First-principles data

Compound, Symmetry, Functional, Result
Rb₂GaSb₂, "Pnma, #62", r²SCAN+rVV10, nearest neighbours (Ga–Sb) 2.57 Å; nearest neighbours (Rb–Sb) 3.59 Å
Y2O2S, P63/mmc, r²SCAN, nearest neighbours (Y–O) 2.26 Å; nearest neighbours (Y–S) 2.89 Å
Cu₂ZnO₃, "Pmmn, #59", r²SCAN+U, nearest neighbours (Cu–O) 1.93 Å; nearest neighbours (Zn–O) 2.02 Å
Y₆Ge₂BiTe₃, "C2/m, #12", r²SCAN+rVV10, nearest neighbours (Y–Ge) 2.85 Å; nearest neighbours (Y–Bi) 3.05 Å; nearest neighbours (Y–Te) 3.07 Å
CsHgAsO₄, "P2₁/m, #11", r²SCAN, nearest neighbours (As–O) 1.67 Å; nearest neighbours (Hg–O) 2.20 Å; nearest neighbours (Cs–O) 3.03 Å
LaMg₆Ag, "R3̄m, #166", r²SCAN, nearest neighbours (Mg–Ag) 2.76 Å; nearest neighbours (Mg–Mg) 2.90 Å; nearest neighbours (La–Mg) 3.37 Å
Fr₂NaCeBr₆, "Fm3̄m, #225", r²SCAN+U, nearest neighbours (Ce–Br) 2.90 Å; nearest neighbours (Na–Br) 2.90 Å; nearest neighbours (Fr–Br) 4.10 Å
MnPt₅Au₂, "I4/mmm, #139", r²SCAN, nearest neighbours (Mn–Pt) 2.74 Å; nearest neighbours (Pt–Pt) 2.74 Å; nearest neighbours (Au–Au) 2.80 Å
Rh5Sn, C2/m, r²SCAN, nearest neighbours (Rh–Rh) 2.66 Å; nearest neighbours (Rh–Sn) 2.73 Å
Fr₂AgPuBr₆, "Fm3̄m, #225", r²SCAN+U, nearest neighbours (Ag–Br) 2.85 Å; nearest neighbours (Pu–Br) 2.87 Å; nearest neighbours (Fr–Br) 4.05 Å
BaCaN, "R3m, #160", r²SCAN+rVV10, nearest neighbours (Ca–N) 2.49 Å; nearest neighbours (Ba–N) 2.66 Å
Rh₃Ge₂, "Cmcm, #63", r²SCAN, nearest neighbours (Rh–Ge) 2.46 Å
BaAgCuF₆, "C2, #5", r²SCAN+U, nearest neighbours (Cu–F) 1.88 Å; nearest neighbours (Ag–F) 2.08 Å; nearest neighbours (Ba–F) 2.59 Å
ScPt₂ZnGa₂, "P3̄m1, #164", r²SCAN, nearest neighbours (Pt–Ga) 2.50 Å; nearest neighbours (Zn–Ga) 2.85 Å; nearest neighbours (Sc–Pt) 2.96 Å
KAgYBr₆, "C2, #5", r²SCAN+rVV10, nearest neighbours (Ag–Br) 2.62 Å; nearest neighbours (Y–Br) 2.71 Å; nearest neighbours (K–Br) 3.22 Å
YPd15Sb4, P4/mmm, r²SCAN, nearest neighbours (Pd–Sb) 2.79 Å; nearest neighbours (Pd–Pd) 2.81 Å; nearest neighbours (Y–Pd) 2.87 Å